Computed values

Calculations on a silver-for-copper substitution (Ag_Cu) in copper(II) tantalate [Imm2] (1 in 4) with r2SCAN+rVV10 yield a calculated widest gap near the Fermi level of 1.612 eV and a calculated gap between filled and empty levels of 0.000 eV. In the lab, undoped CuTa2O6 (phase not stated) shows a band gap of 2.4 eV (approximate).

Calculations on a silicon-for-gallium substitution (Si_Ga) (site 1 of 2) in InGaAlP3 [Pm] (1 in 4) with DFT (PBEsol) yield a calculated widest gap near the Fermi level of 0.921 eV and a calculated gap between filled and empty levels of 0.000 eV.